Computed values

When Sc2TeO6 (P321) is calculated with r²SCAN+rVV10, the D_calc is 4.92 g/cc, the formation energy with respect to competing phases is -72 meV atom⁻¹ and the cohesive energy (E_coh) is 5.88 eV per atom.
When the W2Tc3 (001) surface (P4_2/mnm, No. 136) is calculated with r2SCAN meta-GGA, the surface formation energy is 3.08 J/m^2.
We ran r2SCAN meta-GGA on Na2BiCu4O8 (P21/m) and found that its E_form is -0.99 eV per atom.
When GaRh2O6 (P42/mnm) is calculated with r2SCAN meta-GGA, the bulk elastic modulus is 242 GPa.
We ran r2SCAN meta-GGA on a neutral N-site vacancy (V_N) in FeCr7N8 (P2/m, No. 10) and found that its net moment change per monovacancy (ΔM_vac) is 1 μB.
When K5SbTe (P6_3/mmc, No. 194) is calculated with HSE06+D3, the mean atomic volume is 41.1 Å3/atom.
We ran OFR2 on Pt2CoGa (I4/mmm, No. 139) and found that its calculated E_gap is 0.00 eV.
We ran r2SCAN meta-GGA on Y2CF2 (P-3m1, No. 164) and found that its calculated direct gap Eg^dir is 1.59 eV.